First-principles data

| Crystal | Space group | Case | Method | Remark | Result |
|---|---|---|---|---|---|
| amorphous InGaZnO4 | - | In atom (bonded to 6 O; 2.42 Å from the defect) at interstitial H (charge +1; as a hydroxyl; nearest metals Zn at 2.2 Å, Ga at 2.3 Å, In at 2.4 Å, In at 2.6 Å and Zn at 2.7 Å) | HSE06 on r2SCAN geometries | such values missed their lab check, which had only other elements; a learned potential made the glass | C_Q(¹¹⁵In) 161 MHz |
| alpha-quartz silica | No. 154 | point defect Ga<sub>Si</sub>, charge 0, spin 1/2, about C1 symmetry, nucleus: O with 1 Si at 1.69 Å and 1 Ga at 2.00 Å, with the most spin | hybrid DFT (HSE06) | HSE06, which gave the structure, may spread the hole too far | ¹⁷O HFC principal value A<sub>ii</sub> (lowest in magnitude) 78.2 MHz; ¹⁷O HFC principal value A<sub>ii</sub> (second largest in magnitude) 79.7 MHz; largest-magnitude principal value of the ¹⁷O hyperfine tensor -306 MHz; core contribution to the ¹⁷O Fermi contact term 108 MHz |